Crystal & System & Method & Remark & Energy of the segregated solute minus that of the solute on a substitutional site in bulk Al [eV] \\
\hline
Zn at the Σ11 (113)[1$\bar{1}$0] symmetric tilt grain boundary of fcc Al & Al substitutional site, 2.5 Å off the boundary plane, 1 solute/0.93 nm² & r²SCAN & this method missed its lab check & 0.02 \\